First-principles data

PET-MAD corrected by r2SCAN, by classical dynamics at 300 K predicts that Sc2Te3 (#166) (temperature: 1200) has a linear expansion coefficient α at 300 K from MD with a DFT-corrected force field of 18.0 ppm/K.
PET-MAD corrected by r2SCAN, by classical dynamics at 300 K gives ZrZn3 (#194) (temperature: 1000) a linear expansion coefficient α at 300 K from MD with a DFT-corrected force field of 14.7 ppm/K.
PET-MAD corrected by r2SCAN, by classical dynamics at 300 K gives cubic perovskite SrNbO3 (temperature: 1600) a linear expansion coefficient α at 300 K from MD with a DFT-corrected force field of 10.4 ppm/K.
PET-OMat corrected by r2SCAN, by classical dynamics at 300 K gives NdB6 (#221) (temperature: 1600) a linear expansion coefficient α at 300 K from MD with a DFT-corrected force field of 9.7 ppm/K.
PET-MAD corrected by r2SCAN, by classical dynamics at 300 K predicts that Zr8Pb5C6 (#10) (temperature: 1200) has a linear expansion coefficient α at 300 K from MD with a DFT-corrected force field of 11.0 ppm/K.